DFT results

Compound	Space group	Method	Elastic Debye temperature [K]
WScLu₅O₁₂	P1, no. 1	GGA-PBEsol	411.1
In₆P₃As₂Sb	Pmm2, no. 25	PET-MAD-S 1.6 (machine-learned potential)	244.9
AlZr₂Mg	P4/mmm, no. 123	GGA-PBEsol	365.2
BaSiS₃	C2/m, no. 12	GGA-PBEsol	237.2
Ag2CdSiSe2Te2	C2	r²SCAN	176.3
KAlGeO4	I-4	GGA-PBEsol	351.1
AuBa₂As	R3̄m, no. 166	PET-OMAD-S (machine-learned potential)	136.7
GaIn₂N₂As	P3m1, no. 156	GGA-PBEsol	317.6
LaAuO3	P21/m	GGA-PBEsol	267.4
SnGa₂MgN₄	I4̄2m, no. 121	GGA-PBEsol	532.4
LaAgCdAs2	P3m1	GGA-PBEsol	230.7
ScSi2NbO8	I-4m2	GGA-PBEsol	759.7
Al₃AsSb₂	Imm2, no. 44	PET-MAD-S 1.6 (machine-learned potential)	307.1
TaLaBa₂O₆	C2/m, no. 12	GGA-PBEsol	330.6
Ga₂In₄P₃As₃	Pmm2, no. 25	PET-MAD-S 1.6 (machine-learned potential)	289.5
KRbH₂	R3m, no. 160	GGA-PBEsol	229.9
ReW₂TaP₄	C2, no. 5	GGA-PBEsol	455.4
GaInScN₃	P3m1, no. 156	GGA-PBEsol	584.8
Al₃In₃PN₅	P3m1, no. 156	GGA-PBEsol	431.3
V₂ScLuO₈	I4̄m2, no. 119	GGA-PBEsol	468.6
CuAuK₂S₂	C2/m, no. 12	GGA-PBEsol	150.6
AlZn₂AgTe₄	I4̄2m, no. 121	GGA-PBEsol	209.7
SnGe₄Si	Imm2, no. 44	GGA-PBEsol	323.8
GaIrTiSc	P4mm, no. 99	HSE06	363.4
Na2BaSrBi2	P-4m2	GGA-PBEsol	142.7
Sc5GaN6	Pmmm	GGA-PBEsol	821.1
MgAs₂P₂	P2₁/c, no. 14	AM05	344.1
InYS₂	R3̄m, no. 166	optB88-vdW	277.4
KAgF6	R-3m	LDA	237.3
ZnBeTe₂	P3m1, no. 156	optPBE-vdW	256.3
Ga₂InP₂Sb	Imm2, no. 44	LDA	307.9
Zn₈SeTe₇	P4̄m2, no. 115	GGA-PBEsol	229.6